Calculated properties

hexagonal Na3Bi (P63/mmc, no. 194) by HSE06 with spin–orbit coupling => undoped Seebeck coefficient α at 300 K (scattering rate ∝ DOS) -105 uV/K